Simulation summary

formula & symmetry & observed & functional & remark & energy of formation [eV per atom] \\
\hline
Cs$_{2}$InP & Amm2 & - & PET-MAD-S 1.6 (machine-learned potential) & - & -0.39 \\
ScRu$_{2}$GeP & I4mm & - & hybrid DFT (HSE06) & - & -0.98 \\
NiGaAl & F-43m & - & DFT (r2SCAN) & - & -0.40 \\
NbMo5PtIr & Pmm2 & - & PET-MAD-S 1.6 (machine-learned potential) & - & -0.17 \\
Pt$_{4}$Pd$_{3}$Si & I4/mmm & - & DFT (PBEsol) & - & -0.25 \\
Cd2Ge2P3Sb & C2 & - & DFT (PBEsol) & - & -0.03 \\
SrMg$_{2}$In$_{2}$ & I4/mmm & - & optB86b-vdW & - & -0.20 \\
ZrSnS3Se & P3m1 & - & r²SCAN+rVV10 & - & -1.19 \\
lanthanum orthotantalate (LaTaO$_{4}$) & C2/c & - & r²SCAN+rVV10 & - & -3.56 \\
Sc$_{8}$Te$_{7}$S$_{5}$ & C2 & - & DFT (r2SCAN) & - & -1.73 \\
NbMoN & P4/nmm & - & r²SCAN+rVV10 & - & -0.95 \\
Lu$_{3}$Al & Pm-3m & - & DFT-LDA & - & -0.22 \\
LaCu2BiO2Se2 & P4mm & - & hybrid DFT (HSE06) & - & -1.44 \\
Mg$_{3}$STe$_{2}$ & Imm2 & - & r²SCAN+rVV10 & - & -1.22 \\
Sn$_{6}$SiS$_{8}$ & F-43m & - & DFT-LDA & doubtful: it includes the strain energy of another functional's geometry & -0.45 \\
LiCu$_{6}$Ge & P-6m2 & - & DFT (r2SCAN) & - & -0.01 \\
bismuth orthotantalate (BiTaO$_{4}$) & Cm & - & DFT (r2SCAN) & - & -2.34 \\
HfO2 & Pmn21 & HfO2 (monoclinic, P21/c): formation enthalpy = -1144.7 kJ/mol, or -3.9547 eV/atom (298 K) & MS1 & - & -3.63 \\
Mo2RuNi & Pmm2 & - & OFR2 & - & 0.03 \\
HfPtAuCu & I-4m2 & - & DFT (r2SCAN) & - & -0.60 \\
MgSc$_{2}$SnO$_{6}$ & R3 & - & vdW-DF-C09 & doubtful: it includes the strain energy of another functional's geometry & -3.15 \\
Sc$_{2}$SeTe$_{2}$ & R-3m & - & optPBE-vdW & - & -1.38 \\
barium triselenide (BaSe$_{3}$) & Aea2 & - & r²SCAN+D3(BJ) & doubtful: it includes the strain energy of another functional's geometry & -1.21 \\
Ca$_{2}$Au$_{2}$AsBi & P3m1 & - & OFR2 & - & -0.76 \\